DFT results

formula & system & method & remark & Zn 2p core-electron binding energy shift (ΔCEBE), zeroed at the interior average of the amorphous InGaZn₄O₇ film without the defect [eV] & ΔE_init(Zn 2p) relative to the mean binding energy inside defect-free a-InGaZn₄O₇ [eV] & final-state term in ΔE_B(Zn 2p), taking the interior mean of the defect-free amorphous InGaZn₄O₇ as zero [eV] \\
\hline
a-HfO₂/a-InGaZn₄O₇ stack & Zn atom (bonded to 4 O at 1.86 to 2.18 Å; 2.7 Å from the defect's centre; 2.6 Å into the amorphous InGaZn4O7 from the interface) at an O vacancy (charge +2; 2.7 Å into the amorphous InGaZn4O7 from the interface) in a stack & PBEsol ΔSCF on HSE06 geometries & atoms' shifts narrowly missed their lab check; one small model of the interface; includes a wider rearrangement of the stack & 0.34 & 0.49 & -0.15 \\